{"compound": "H at an interstitial site in a-Ga2O3", "system": "180-atom model no. 1, E_F = E_CBM, chemical potential from ½H2", "method": "DFT (r2SCAN)", "remark": "a learned potential made the glass; the activation energy is too high, to judge by measurements", "lowest formation energy plus long-range migration barrier (charge +1) [eV]": 1.00}
{"compound": "3C-SiC", "system": "Cr-on-Si substitution (CrSi), charge state 0, 2 unpaired spins", "method": "HSE06 (partly with r2SCAN force constants) + T-matrix", "remark": "not checked against measurements; leaves out scattering by the defect's spin or reorientation; from a small supercell, whose images affect the defect strongly", "resonant phonon-scattering frequency [THz]": 6.6}